First-principles data

formula, space group, functional, result
NiCuSb2, P-3m1, r²SCAN, shear modulus 43 GPa; Young's modulus 114 GPa
KCu2VSe4, Ama2, "an optimally tuned hybrid (PBE-based, with a spin-orbit correction)", "computed excess of the least direct gap over the band gap, by the optimally tuned hybrid 0.04 eV"
YbAu2, I4/mmm, r²SCAN, largest atomic moment 0.34 μB; magnetisation 0.00 T; size of the spin polarisation at Fermi level 0.00 %; lead of parallel spins over the best other order -12 meV per magnetic atom
KNaMnO2, Cccm, r2SCAN+U, energy of formation -1.68 eV per atom